Compound & Space group & System & Functional & Result \\
\hline
In4S4TeSe & Imm2 & sheared by +3% between the [010] and [001] axes & r2SCAN meta-GGA & lowest zone-center optical phonon frequency (negative if imaginary) 35.45 cm⁻¹; mean electronic dielectric constant ε_∞ 4.971; directionally averaged long-wavelength refractive index 2.230 \\
MgLa2SiO6 & R-3 & - & r2SCAN+D3(BJ) & lowest zone-center optical phonon frequency (negative if imaginary) 42.10 cm⁻¹; mean electronic dielectric constant ε_∞ 4.371; directionally averaged long-wavelength refractive index 2.091; refractive index difference n_e − n_o -0.016 \\
Cd2MgSTe2 & Cm & - & DFT (PBEsol) & lowest zone-center optical phonon frequency (negative if imaginary) 39.45 cm⁻¹ \\
HgCu4 & I4/m & +2% uniaxial strain along [110], other dimensions held & PET-OMat-S (machine-learned potential) & lowest zone-center optical phonon frequency (negative if imaginary) 91.75 cm⁻¹ \\
Ta6O & C2/m & - & HSE06 hybrid DFT & lowest zone-center optical phonon frequency (negative if imaginary) 103.2 cm⁻¹ \\
RbK2NaBr4 & P2/m & under biaxial strain of -1.5% in the (001) plane & r2SCAN meta-GGA & lowest zone-center optical phonon frequency (negative if imaginary) 38.52 cm⁻¹; mean electronic dielectric constant ε_∞ 2.513; directionally averaged long-wavelength refractive index 1.585 \\
CrB-type YGe & Cmcm & - & r2SCAN meta-GGA & lowest zone-center optical phonon frequency (negative if imaginary) 109.0 cm⁻¹ \\
rocksalt PbSe & - & under biaxial strain of -1% in the (110) plane & rVV10 & lowest zone-center optical phonon frequency (negative if imaginary) 38.70 cm⁻¹ \\
CoZn2 & P-3m1 & - & DFT (PBEsol) & lowest zone-center optical phonon frequency (negative if imaginary) 94.33 cm⁻¹ \\
Cu2SnSb & R-3m & - & HSE06 hybrid DFT & lowest zone-center optical phonon frequency (negative if imaginary) 75.08 cm⁻¹ \\
In2Al3GaAs4P2 & Cm & - & r2SCAN meta-GGA & lowest zone-center optical phonon frequency (negative if imaginary) 42.72 cm⁻¹ \\
IrRhZnGa & F-43m & - & MACE-MPA-0 (machine-learned potential) & lowest zone-center optical phonon frequency (negative if imaginary) 157.0 cm⁻¹ \\
Na8SF6 & R-3 & - & PET-MAD-S 1.6 (machine-learned potential) & lowest zone-center optical phonon frequency (negative if imaginary) 61.15 cm⁻¹ \\
MgAgAl4 & C2/m & under biaxial strain of +1.6% in the (001) plane & HSE06 hybrid DFT & lowest zone-center optical phonon frequency (negative if imaginary) 70.42 cm⁻¹ \\
CdZn3SSe3 & P3m1 & at the lattice parameters of MgZn3SSe3 & r2SCAN meta-GGA & lowest zone-center optical phonon frequency (negative if imaginary) 31.19 cm⁻¹; mean electronic dielectric constant ε_∞ 6.137; directionally averaged long-wavelength refractive index 2.477 \\
Ti2Rh & I4/mmm & under biaxial strain of -0.5% in the (100) plane & HSE06 hybrid DFT & lowest zone-center optical phonon frequency (negative if imaginary) 179.9 cm⁻¹ \\
FrCsPb2F6 & Fm-3m & - & DFT (PBEsol) & lowest zone-center optical phonon frequency (negative if imaginary) -61.36 cm⁻¹ \\
CsLiZnF6 & P312 & sheared by +1.5% between the [11-20] and [1-100] axes & PET-OMat-S (machine-learned potential) & lowest zone-center optical phonon frequency (negative if imaginary) 44.62 cm⁻¹ \\
Nb6WZn & I4/mmm & - & PET-OMat-S (machine-learned potential) & lowest zone-center optical phonon frequency (negative if imaginary) 81.44 cm⁻¹ \\
Hf2CSb & P6_3/mmc & - & HISS & lowest zone-center optical phonon frequency (negative if imaginary) 62.27 cm⁻¹ \\
NbNi5 & Cmmm & - & HSE06 hybrid DFT & lowest zone-center optical phonon frequency (negative if imaginary) 158.3 cm⁻¹ \\
Ti2ZrVGe2 & P-4m2 & - & HSEsol & lowest zone-center optical phonon frequency (negative if imaginary) 117.2 cm⁻¹ \\
Mg3Sc4Ti & P4/mmm & - & PET-OMat-S (machine-learned potential) & lowest zone-center optical phonon frequency (negative if imaginary) 70.54 cm⁻¹ \\
Zr3RhNi2 & P4/mmm & - & SevenNet-l3i5 (machine-learned potential) & lowest zone-center optical phonon frequency (negative if imaginary) 50.98 cm⁻¹ \\